Computed values

4H-SiC, Rh(Si), in its lowest form at each charge by DD-r2SCAN (remark: not checked against measurements) → ΔV_rel (q = -1, EF = EV) 6.5 Å3, charge-state -1 relaxation volume, Fermi level pinned to the conduction band edge 6.0 Å3, dE_f/dε_∥ ((001) biaxial strain, tension positive, charge state -1, EF = E_VBM) -107 meV/%, lowest slope of formation energy vs. tensile strain among defect orientations, uniaxial stress along [100], charge -1, Fermi level at the valence band maximum -86 meV/%, strain coefficient of the formation energy (tension positive) for uniaxial loading along [100] with free lateral relaxation, most positive over orientations, charge -1, Fermi level at EV -21 meV/%